InGeO3 in P-31m | SevenNet-0 (machine-learned potential) | bulk modulus: 82 GPa
Ti12Al6CN5 in P-31m | PET-OMat-S (machine-learned potential) | bulk modulus: 141 GPa
NiPd5Fe2 in I4/mmm | PET-OMat-S (machine-learned potential) | bulk modulus: 147 GPa
CdSn4Te5 in I4 | PET-OMAD-S (machine-learned potential) | bulk modulus: 43 GPa
Na6TeSeH2 in Fm-3m | MACE-MPA-0 (machine-learned potential) | bulk modulus: 24 GPa
Al6AsSb5 in C2 | PET-MAD-S 1.6 (machine-learned potential) | bulk modulus: 53 GPa
Sr4CaZn in P4/mmm | PET-OMat-S (machine-learned potential) | bulk modulus: 15 GPa
Y3IrNi2Al3 in P-62m | PET-OMat-S (machine-learned potential) | bulk modulus: 95 GPa